Computed values

monoclinic BaMgAu2Zn2 (C2/m, no. 12), point defect Vac(Zn)^{×}, 24 atoms/cell / r2SCAN meta-GGA / average outward movement of the atoms coordinating the defect site: -0.027 angstrom / maximum atomic displacement in the host lattice: 0.116 angstrom
L12 Ni3Sn (Pm-3m, no. 221), point defect Ag(Sn), 1 out of 8 / r2SCAN meta-GGA / density of states N(E) averaged over approximately E_F ± 0.4 eV: 0.986 states/eV per atom
orthorhombic PuSb2 (Cmce, no. 64) / r2SCAN meta-GGA / net magnetic moment μ: 1.64 Bohr magnetons per atom
rhombohedral Ge2STe (R3m, no. 160), point defect Te(Ge)^{×} (6-fold site), 28 atoms per supercell, pure elements as reference / PET-OMAD-S (machine-learned potential) / E_f: 1.03 eV